Simulation summary

According to PBEsol ΔSCF on r²SCAN+rVV10 geometries, a surface Ru atom (bonded to H, 6 Al and 4 Ru; level with the adsorbate-free surface's top heavy atom) beside intact adsorbed dicobalt hexacarbonyl tert-butylacetylene on bare RuAl(110) surface (adsorbate coverage of 1.00 per nm²) (remark: its lab check passed, but had no case like this; partly dissociated, with a bond stretched by over 18%; at best metastable, as a reacted form is lower) has an EB(Ru 3d5/2) − EB(substrate Ru 3d5/2) of -0.08 eV.
At the RPBE ΔSCF on r²SCAN+rVV10 geometries level, a Ru atom (bonded to 6 C, and to 4 Mo of the surface) of intact adsorbed RuCp2 on clean Mo(110) (adsorbate coverage of 0.89 per nm²) (remark: not checked against measurements; partly dissociated, with a bond stretched by over 18%; less sure for a transition metal in a compound) shows a core-level Ru 3d5/2 binding-energy shift (relative to Ru bonded to 10 C in gaseous RuCp2, after adding the adsorbate-free surface's work function) of -1.45 eV.